Calculated properties

IrAg2Sr2O6 in C2/m | r²SCAN | net spin moment: 0.00 μ_B/atom
In4NiSc5 in P4/mmm | r²SCAN | net spin moment: 0.05 μ_B/atom
IrCoTi2 in Fm-3m | r²SCAN | net spin moment: 0.42 μ_B/atom
Rh5Cr2V in I4/mmm | r²SCAN | net spin moment: 0.40 μ_B/atom
TiTl2LiCl6 in C2/m | r2SCAN+U+rVV10 | net spin moment: 0.00 μ_B/atom
Al3TiN4 in Pm-3m | r²SCAN | net spin moment: 0.03 μ_B/atom
TiBa3As3 in Cmce | r2SCAN+rVV10 | net spin moment: 0.13 μ_B/atom
PaTl3Br7 in Cm | r2SCAN+rVV10 | net spin moment: 0.09 μ_B/atom